DFT results

Within r2SCAN meta-GGA, a Ga atom (bonded to 4 O; 3.97 Å from the defect) at interstitial H (charge -1; as a hydroxyl; nearest metals Ga at 2.4 Å, In at 2.8 Å, In at 3.0 Å, In at 3.2 Å and Ga at 3.2 Å) in amorphous In-Ga-Zn oxide (In:Ga:Zn = 3:2:1) (remark: not checked against measurements; a learned potential made the glass; it may ionize in a larger cell; metals trap two of the electrons, and in HSE06 such forms are almost never as stable as charge +1; includes a lasting rearrangement of the glass; without the cell's charged background, about 0.2 eV higher per unit of positive charge; with the core hole its sign may differ) is found to have an initial-state Ga 1s binding-energy shift (relative to its element's mean in the defect-free film) of 0.39 eV and an initial-state Ga 1s binding-energy shift (relative to the same atom without the defect) of 0.12 eV.
Within r2SCAN meta-GGA, a Ga atom (neighbours O at 1.85, 1.86, 2.06 and 2.11 Å; H at 1.62 Å; nearest metal In at 3.07 Å; 1.62 Å from the defect) at an O vacancy holding two H (charge 0; as two H on metals; the missing O was bonded to 3 In and 1 Ga; nearest metals Ga at 1.8 Å, In at 2.3 Å, In at 2.4 Å, In at 2.5 Å and In at 3.6 Å) in amorphous indium gallium zinc oxide with an atomic ratio of In:Ga:Zn = 10:1:1 (remark: not checked against measurements; a learned potential made the glass; includes a lasting rearrangement of the glass; with the core hole its sign may differ) is found to have an initial-state Ga 1s binding-energy shift (relative to its element's mean in the defect-free film) of 0.20 eV and an initial-state Ga 1s binding-energy shift (relative to the same atom without the defect) of 0.17 eV.
A Ga atom (bonded to 4 O; 2.35 Å from the defect) at interstitial H (charge -1; as a hydroxyl; nearest metals Ga at 2.3 Å, Ga at 2.6 Å, In at 2.6 Å, Ga at 2.7 Å and In at 2.7 Å) in a-InGaO (In:Ga = 1:1) was studied in r2SCAN meta-GGA (remark: not checked against measurements; a learned potential made the glass; metals trap two of the electrons, and in HSE06 such forms are almost never as stable as charge +1; includes a lasting rearrangement of the glass; without the cell's charged background, about 0.2 eV higher per unit of positive charge; with the core hole its sign may differ), where its initial-state Ga 1s binding-energy shift (relative to its element's mean in the defect-free film) equals 0.42 eV and its initial-state Ga 1s binding-energy shift (relative to the same atom without the defect) equals 0.35 eV.
Within r2SCAN meta-GGA, a Ga atom (bonded to 3 O and 1 H; to 4 O without the defect; 1.73 Å from the defect) at an O vacancy holding one H (charge -1; as H on metal; the missing O was bonded to 2 Ga and 1 Zn; nearest metals Ga at 1.8 Å, Ga at 1.9 Å, Ga at 3.1 Å, Ga at 3.1 Å and Zn at 3.3 Å) in a-GaZnO (Ga:Zn = 2:1) (remark: not checked against measurements; a learned potential made the glass; metals trap two of the electrons; without the cell's charged background, about 0.2 eV higher per unit of positive charge; with the core hole its sign may differ) is found to have an initial-state Ga 1s binding-energy shift (relative to its element's mean in the defect-free film) of 0.28 eV and an initial-state Ga 1s binding-energy shift (relative to the same atom without the defect) of 0.64 eV.
A Ga atom (bonded to 4 O; 3.95 Å from the defect) at an O vacancy (charge +2; the missing O was bonded to 2 In and 2 Ga; nearest metals Ga at 1.7 Å, Ga at 2.2 Å, In at 2.5 Å, In at 2.9 Å and Ga at 3.1 Å) in a-InGaO (In:Ga = 1:5) was studied in r2SCAN meta-GGA (remark: not checked against measurements; a learned potential made the glass; includes a lasting rearrangement of the glass; without the cell's charged background, about 0.2 eV higher per unit of positive charge; with the core hole its sign may differ), where its initial-state Ga 1s binding-energy shift (relative to its element's mean in the defect-free film) equals -0.02 eV and its initial-state Ga 1s binding-energy shift (relative to the same atom without the defect) equals -0.50 eV.
Within r2SCAN meta-GGA, a Ga atom (neighbours O at 1.81, 1.85 and 1.93 Å; H at 1.57 Å; nearest metal Ga at 3.08 Å; 1.57 Å from the defect) at an O vacancy holding one H (charge -1; as H on metal; the missing O was bonded to 2 Ga and 1 Zn; nearest metals Zn at 1.6 Å, Ga at 1.7 Å, Ga at 1.9 Å, Ga at 3.2 Å and Ga at 3.2 Å) in amorphous In-Ga-Zn oxide (In:Ga:Zn = 1:4:1) (remark: not checked against measurements; a learned potential made the glass; metals trap two of the electrons, and in HSE06 such forms are almost never as stable as charge +1; without the cell's charged background, about 0.2 eV higher per unit of positive charge; with the core hole its sign may differ) is found to have an initial-state Ga 1s binding-energy shift (relative to its element's mean in the defect-free film) of -0.16 eV and an initial-state Ga 1s binding-energy shift (relative to the same atom without the defect) of -0.15 eV.
A Ga atom (bonded to 4 O; 3.57 Å from the defect) at an O vacancy with one H 3.6 Å away (charge -1; as H on metal; the missing O was bonded to 2 In and 1 Zn; the metals nearest to the vacant site are Zn at 1.4 Å, Ga at 1.5 Å, In at 2.4 Å, Zn at 2.9 Å and Zn at 3.5 Å) in amorphous InGaZnO4 cooled from the melt at 3 K/ps was studied in r2SCAN meta-GGA (remark: not checked against measurements; a learned potential made the glass; metals trap two of the electrons, and in HSE06 such forms are almost never as stable as charge +1; without the cell's charged background, about 0.2 eV higher per unit of positive charge; with the core hole its sign may differ), where its initial-state Ga 1s binding-energy shift (relative to its element's mean in the defect-free film) equals 0.38 eV and its initial-state Ga 1s binding-energy shift (relative to the same atom without the defect) equals 0.15 eV.
A Ga atom (bonded to 4 O; 3.49 Å from the defect) at an O vacancy (charge +2; the missing O was bonded to 2 Ga and 1 Zn; nearest metals Ga at 2.0 Å, Ga at 2.1 Å, Zn at 2.5 Å, Ga at 3.3 Å and Ga at 3.4 Å) in amorphous Ga-Zn oxide (Ga:Zn = 1:1) was studied in r2SCAN meta-GGA (remark: not checked against measurements; a learned potential made the glass; without the cell's charged background, about 0.2 eV higher per unit of positive charge; with the core hole its sign may differ), where its initial-state Ga 1s binding-energy shift (relative to its element's mean in the defect-free film) equals -0.01 eV and its initial-state Ga 1s binding-energy shift (relative to the same atom without the defect) equals 0.21 eV.
A Ga atom (bonded to 4 O; 2.83 Å from the defect) at an O vacancy with one H 3.4 Å away (charge +1; as H on metal; the missing O was bonded to 1 In and 3 Ga; the metals nearest to the vacant site are Ga at 1.8 Å, Ga at 2.0 Å, Ga at 2.2 Å, In at 2.7 Å and Ga at 3.3 Å) in a-InGaO (In:Ga = 1:2) was studied in r2SCAN meta-GGA (remark: not checked against measurements; a learned potential made the glass; without the cell's charged background, about 0.2 eV higher per unit of positive charge; with the core hole its sign may differ), where its initial-state Ga 1s binding-energy shift (relative to its element's mean in the defect-free film) equals 0.34 eV and its initial-state Ga 1s binding-energy shift (relative to the same atom without the defect) equals 0.20 eV.
Within r2SCAN meta-GGA, a Ga atom (bonded to 4 O; 3.75 Å from the defect) at an O vacancy holding one H (charge +1; as H on metal; the missing O was bonded to 4 Zn; nearest metals Zn at 2.0 Å, Zn at 2.0 Å, Zn at 2.9 Å, Zn at 2.9 Å and Zn at 3.3 Å) in amorphous indium gallium zinc oxide with an atomic ratio of In:Ga:Zn = 1:3:6 (remark: not checked against measurements; a learned potential made the glass; without the cell's charged background, about 0.2 eV higher per unit of positive charge; with the core hole its sign may differ) is found to have an initial-state Ga 1s binding-energy shift (relative to its element's mean in the defect-free film) of 0.29 eV and an initial-state Ga 1s binding-energy shift (relative to the same atom without the defect) of 0.02 eV.
A Ga atom (bonded to 4 O; 2.86 Å from the defect) at an O vacancy holding one H (charge -1; as H on metal; the missing O was bonded to 1 Ga and 2 Zn; nearest metals Zn at 1.5 Å, Ga at 1.6 Å, Zn at 1.9 Å, Ga at 3.2 Å and Zn at 3.2 Å) in a-GaZnO (Ga:Zn = 1:2) was studied in r2SCAN meta-GGA (remark: not checked against measurements; a learned potential made the glass; metals trap two of the electrons, and in HSE06 such forms are almost never as stable as charge +1; without the cell's charged background, about 0.2 eV higher per unit of positive charge; with the core hole its sign may differ), where its initial-state Ga 1s binding-energy shift (relative to its element's mean in the defect-free film) equals 0.26 eV and its initial-state Ga 1s binding-energy shift (relative to the same atom without the defect) equals -0.09 eV.
Within r2SCAN meta-GGA, a Ga atom (neighbours O at 1.92, 1.96, 1.99 and 2.06 Å; H at 1.60 Å; nearest metal Ga at 2.87 Å; 1.6 Å from the defect) at interstitial H (charge -1; as H on metal; nearest metals Ga at 1.6 Å, Zn at 2.0 Å, Ga at 3.1 Å, Zn at 3.1 Å and Zn at 3.2 Å) in amorphous Ga-Zn oxide (Ga:Zn = 5:1) (remark: not checked against measurements; a learned potential made the glass; usually not the lowest form at this charge; includes a lasting rearrangement of the glass; without the cell's charged background, about 0.2 eV higher per unit of positive charge; with the core hole its sign may differ) is found to have an initial-state Ga 1s binding-energy shift (relative to its element's mean in the defect-free film) of -0.11 eV and an initial-state Ga 1s binding-energy shift (relative to the same atom without the defect) of -0.27 eV.
A Ga atom (bonded to 5 O; 3.74 Å from the defect) at interstitial H (charge -1; as a hydroxyl; nearest metals Ga at 2.4 Å, Ga at 2.6 Å, Ga at 3.0 Å, Ga at 3.4 Å and Ga at 3.4 Å) in Ga2O3 (amorphous) was studied in r2SCAN meta-GGA (remark: not checked against measurements; a learned potential made the glass; metals trap two of the electrons; includes a lasting rearrangement of the glass; without the cell's charged background, about 0.2 eV higher per unit of positive charge; with the core hole its sign may differ), where its initial-state Ga 1s binding-energy shift (relative to its element's mean in the defect-free film) equals -0.36 eV and its initial-state Ga 1s binding-energy shift (relative to the same atom without the defect) equals 0.04 eV.
Within r2SCAN meta-GGA, a Ga atom (bonded to 4 O; 3.65 Å from the defect) at interstitial H (charge -1; as H on metal; nearest metals Zn at 1.8 Å, In at 1.8 Å, Zn at 3.2 Å, Ga at 3.4 Å and Ga at 3.7 Å) in amorphous indium gallium zinc oxide with an atomic ratio of In:Ga:Zn = 4:1:1 (remark: not checked against measurements; a learned potential made the glass; usually not the lowest form at this charge; includes a lasting rearrangement of the glass; without the cell's charged background, about 0.2 eV higher per unit of positive charge; with the core hole its sign may differ) is found to have an initial-state Ga 1s binding-energy shift (relative to its element's mean in the defect-free film) of -0.11 eV and an initial-state Ga 1s binding-energy shift (relative to the same atom without the defect) of 0.10 eV.
Within r2SCAN meta-GGA, a Ga atom (bonded to 4 O; 2.33 Å from the defect) at interstitial H (charge -1; as a hydroxyl; nearest metals Ga at 2.3 Å, Ga at 2.4 Å, In at 2.8 Å, In at 2.8 Å and Zn at 2.9 Å) in amorphous In-Ga-Zn oxide (In:Ga:Zn = 1:1:2) (remark: not checked against measurements; a learned potential made the glass; it may ionize in a larger cell; metals trap two of the electrons, and in HSE06 such forms are almost never as stable as charge +1; includes a lasting rearrangement of the glass; without the cell's charged background, about 0.2 eV higher per unit of positive charge; with the core hole its sign may differ) is found to have an initial-state Ga 1s binding-energy shift (relative to its element's mean in the defect-free film) of 0.03 eV and an initial-state Ga 1s binding-energy shift (relative to the same atom without the defect) of 0.10 eV.
A Ga atom (bonded to 5 O; 2.58 Å from the defect) at interstitial H (charge +1; as a hydroxyl; nearest metals Ga at 2.6 Å, Ga at 2.6 Å, In at 2.7 Å, Zn at 2.8 Å and Ga at 2.8 Å) in amorphous indium gallium zinc oxide with an atomic ratio of In:Ga:Zn = 2:3:1 was studied in r2SCAN meta-GGA (remark: not checked against measurements; a learned potential made the glass; includes a lasting rearrangement of the glass; without the cell's charged background, about 0.2 eV higher per unit of positive charge; with the core hole its sign may differ), where its initial-state Ga 1s binding-energy shift (relative to its element's mean in the defect-free film) equals -0.15 eV and its initial-state Ga 1s binding-energy shift (relative to the same atom without the defect) equals 0.25 eV.
Within r2SCAN meta-GGA, a Ga atom (bonded to 4 O; 3.84 Å from the defect) at an O vacancy holding two H (charge 0; as two H on metals; the missing O was bonded to 1 Ga and 3 Zn; nearest metals Ga at 1.8 Å, Zn at 2.0 Å, Zn at 2.7 Å, Zn at 2.8 Å and Zn at 3.1 Å) in amorphous Ga-Zn oxide (Ga:Zn = 1:5) (remark: not checked against measurements; a learned potential made the glass; with the core hole its sign may differ) is found to have an initial-state Ga 1s binding-energy shift (relative to its element's mean in the defect-free film) of -0.23 eV and an initial-state Ga 1s binding-energy shift (relative to the same atom without the defect) of -0.15 eV.